Computed values

Compound & Symmetry & Method & Result \\
\hline
CaAl2Si2-type BaCd$_{2}$As$_{2}$ & - & mBJ & theoretical mBJ band gap indirectness (E$_{dir}$ − E$_{g}$) 0.06 eV \\
LaSeS & #71 & r2SCAN & density ρ 4.95 g/cm³; E$_{hull}$ (compound itself excluded from the hull) 20 meV/atom; cohesive energy of the solid 5.22 eV/atom \\
GdPt$_{2}$B$_{2}$C & #139 & r2SCAN & volume per atom 12.9 Å³/atom \\
BaCuZnAs$_{2}$ (barium copper zinc arsenide) & #119 & r2SCAN & volume per atom 21.9 Å³/atom \\
NiAs-type magnesium telluride & #194 & HSEsol & magnetic moment 0.00 μB per atom \\
RbBrCl & I4/mmm & HSE06 & theoretical VBM–CBM gap 3.32 eV \\
La$_{3}$ZrSb$_{2}$As$_{3}$ & #193 & r2SCAN & density ρ 6.78 g/cm³; E$_{hull}$ (compound itself excluded from the hull) 41 meV/atom; cohesive energy of the solid 4.88 eV/atom; total DOS at the Fermi energy 0.31 per eV per atom \\
Ba3P14 & C2 & r2SCAN+rVV10 & magnetic moment 0.00 μB per atom \\
BaCu$_{2}$Sb$_{2}$ (barium copper antimonide) & #139 & r2SCAN & density ρ 6.96 g/cm³; E$_{hull}$ (compound itself excluded from the hull) 33 meV/atom; cohesive energy of the solid 3.50 eV/atom; total DOS at the Fermi energy 0.35 per eV per atom \\
BaRu$_{2}$Sb$_{2}$ (barium ruthenium antimonide) & #139 & r2SCAN & magnetic moment 0.00 μB per atom \\
RbFeSe$_{2}$ (rubidium iron selenide) & #15 & r2SCAN+rVV10 & volume per atom 29.0 Å³/atom \\
K$_{2}$S$_{3}$O$_{10}$ & #5 & r2SCAN & magnetic moment 0.00 μB per atom \\